Simulation summary

## (150)-oriented orthorhombic Be2GaGeSiN5 surface in C222, orthorhombic
r²SCAN results
remark: may be polar
surface energy: 2.43 J/m2

## (22-1)-oriented monoclinic MnNi2 surface in C2/m, monoclinic
r²SCAN results
surface energy: 2.15 J/m2

## (10-11)-oriented rhombohedral Sr3SnSeS3 surface in R3m, rhombohedral
r²SCAN results
surface energy: 0.42 J/m2

## (230)-oriented orthorhombic Li4Sr4Sb3As surface in Pmn2_1, orthorhombic
r2SCAN+rVV10 results
surface energy: 0.79 J/m2

## (0001)-oriented rhombohedral Cu15TaNb4S20 surface in R3m, rhombohedral
r²SCAN results
remark: may be polar
surface energy: 0.68 J/m2

## (001)-oriented tetragonal Sc2Mg2Pt3 surface in I4/mmm, tetragonal
r²SCAN results
surface energy: 0.82 J/m2

## Ac2OsN3 in Immm, (101) surface
r2SCAN+rVV10 results
surface energy: 1.49 J/m2

## LiPt5Cu3 in P-31m, (2-1-13) surface
r²SCAN results
surface energy: 1.74 J/m2

## (001)-oriented monoclinic W3SeS5 surface in Cc, monoclinic
r2SCAN+rVV10 results
surface energy: 0.19 J/m2

## (11-20)-oriented rhombohedral ScTi2Mo2Ru2 surface in R-3m, rhombohedral
r²SCAN results
surface energy: 2.52 J/m2

## (121)-oriented tetragonal Zn2GeSiAs4 surface in I-4, tetragonal
r²SCAN results
surface energy: 0.85 J/m2

## Li4Sc3Zr7Ir8Cu3Sn6Sb4 in Cm, (100) surface
r²SCAN results
remark: may be polar
surface energy: 1.50 J/m2